Q: What does r2SCAN meta-GGA give for CeB<sub>2</sub>C<sub>2</sub> [#127]?
A: The V<sub>zz</sub>(B) is 1.42 ×10²¹ V/m², the asymmetry parameter of the electric field gradient at B is 0.21, the B quadrupolar coupling constant C<sub>Q</sub> (absolute value) is 1.39 MHz, the highest B NQR frequency is 0.700 MHz, the V<sub>zz</sub>(C) is 1.89 ×10²¹ V/m² and the asymmetry parameter of the electric field gradient at C is 0.09.

Q: What does GW (G0W0 from r2SCAN) give for perovskite ZrCaS<sub>3</sub> [#62]?
A: The theoretical direct gap E<sub>g</sub>^dir is 2.29 eV, the Z(VBM) is 0.75, the Z<sub>CBM</sub> is 0.76, the theoretical band-gap energy (incl. SOC) is 2.28 eV and the theoretical minimum direct band gap with spin-orbit coupling is 2.28 eV.